{"compound": "chalcopyrite ZnSiAs₂", "method": "a photodiode's simulation (drift-diffusion, with HSE06's gap and carriers and r2SCAN+rVV10's spectrum)", "remark": "for evenly absorbed light, since the calculation absorbs none", "photodetector bandwidth [GHz]": 21.73, "saturation photocurrent per unit area [A/cm²]": 3815.6}
{"compound": "Na₂Ge₂S₅", "space_group": "Cmcm, No. 63", "method": "a photodiode's simulation (drift-diffusion, with HSE06's gap and AMSET on r2SCAN's bands)", "remark": "for evenly absorbed light, since the calculation absorbs none", "photodetector bandwidth [GHz]": 0.37, "saturation photocurrent per unit area [A/cm²]": 93.5}